Calculated properties

When Ca$_2$PdZn$_6$ (space group P$\bar{3}$m1) is calculated with r2SCAN, the Ca 3d partial density of states at the Fermi level per eV per Ca atom is 0.51, the Pd 4d partial density of states at the Fermi level per eV per Pd atom is 0.17 and the Zn 3d partial density of states at the Fermi level per eV per Zn atom is 0.007.